Compound & Symmetry & Method & B0 [GPa] \\
\hline
CuPd2Ir3O6 & P-3m1 & r²SCAN & 201 \\
Sr2CuNiO4 & Amm2 & r2SCAN+U & 98 \\
SiTe & Fm-3m & r2SCAN+rVV10 & 57 \\
Cu2AgSnP7 & P2_1/m & r²SCAN & 75 \\